Simulation summary

Formula & Space group & Case & Theory & Result \\
\hline
ScPtGa & P-62m & W substituting for Sc, 11.1% W & MS0 & density of states N(E) averaged over approximately EF ± 0.4 eV 0.509 states/eV per atom \\
Ta3B4 & Immm & Hf-on-Ta substitution (7-fold site), 1 out of 15 & HSE06 & density of states N(E) averaged over approximately EF ± 0.4 eV 0.219 states/eV per atom \\
Rh3CoAl4 & P4/mmm & neutral Rh-on-Al antisite (8-fold site), 32-site supercell & PBEsol & density of states N(E) averaged over approximately EF ± 0.4 eV 0.440 states/eV per atom; spin polarization near the Fermi level 2.74 %; total spin moment per cell 0.708 Bohr magnetons; highest spin moment of any atom 0.217 Bohr magnetons \\
CoPt9Ni2 & P4/mmm & neutral vacant Pt site (site 3 of 4), 48-site supercell & PBEsol & density of states N(E) averaged over approximately EF ± 0.4 eV 1.387 states/eV per atom; spin polarization near the Fermi level -31.31 %; highest spin moment of any atom 1.993 Bohr magnetons \\